Computed values

Crystal, Symmetry, System, Method, Remark, Result
β-Ga₂O₃, -, Ni interstitial defect, r2SCAN with HSE06 band edges, a lower state may be missing; a further charge may be stable; the carriers may be the host's own; a charge may not be stable, highest thermodynamically stable charge state 4 e
HfO₂, Pca2₁, N interstitial defect, r2SCAN with HSE06 band edges, a lower state may be missing; a further charge may be stable, highest thermodynamically stable charge state 3 e; lowest stable charge state -3 e
fluorite CaF₂, -, N interstitial defect, r2SCAN with HSE06 band edges, a lower state may be missing; the carriers may be the host's own; a charge may not be stable, highest thermodynamically stable charge state 2 e
cadmoselite (CdSe), -, As atom occupying a Cd lattice site, r2SCAN+rVV10 with HSE06 band edges, a charge may not be stable; a further charge may be stable, highest thermodynamically stable charge state 2 e
HfZrO4, P21, "interstitial P, an ordered alloy", r2SCAN with HSE06 band edges, a lower state may be missing, highest thermodynamically stable charge state 5 e
α-AlF₃, -, Zn interstitial defect, DD-RSH-CAM, a further charge may be stable; a lower state may be missing; this method missed its lab check, highest thermodynamically stable charge state 2 e; lowest stable charge state 0.00 e
4H-SiC, P63mc, "Co on C's site, on the 2a site with 4 Si neighbours at a mean 1.89 Å", r2SCAN with HSE06 band edges, this method missed its lab check, highest thermodynamically stable charge state 2 e; lowest stable charge state -1 e
ZrO₂, Pca2₁, Ti interstitial defect, DD-RSH-CAM, a lower state may be missing; a further charge may be stable; this method missed its lab check, highest thermodynamically stable charge state 4 e; lowest stable charge state 0.00 e